Simulation summary

HSE06-D3(BJ)//r²SCAN+rVV10 gives the reaction In(CH3)3(g) → In(CH3)2* + CH3* (dissociative adsorption; the two halves go to the two atoms of one dimer) at whichever two nearby dimer atoms give the lowest path (bare Si and bare Si) on clean Si(001)-2×1 (2.36 nm² cell) (remark: not checked against measurements) an adsorption energy E_ads of the reactant (negative = exothermic) of -1.04 eV.
RPBE//r²SCAN+rVV10 predicts that the reaction O-H* + GeF4 → O-GeF3* + HF (first ligand exchange) on (101) face of α-cristobalite (SiO2) bearing 4.9 single silanols (≡Si–OH) per square nanometre (1.63 nm² cell) (remark: not checked against measurements) has an adsorption energy E_ads of the reactant (negative = exothermic) of 0.29 eV and a final-state energy with the by-product desorbed, referenced to the isolated reactants of 0.15 eV.
RPBE//r²SCAN+rVV10 predicts that the reaction P(SiH3)3(g) → P(SiH3)2* + SiH3* (dissociative adsorption; the two halves go to facing atoms of two dimer rows) at whichever two nearby dimer atoms give the lowest path (bare Ge and bare Ge) on clean Ge(001)-2×1 (2.56 nm² cell) (remark: not checked against measurements) has an E_ads before reaction (negative = bound) of -0.14 eV, an energy of the product relative to the separated reactants of -0.35 eV and a reaction energy ΔE, separated reactants → product, at the most favorable site found of -0.68 eV.